Simulation summary

[rMS-RPBEl] ordered SnTe0.75Se0.25 in Pm-3m: mean atomic volume = 30.7 Å^3/atom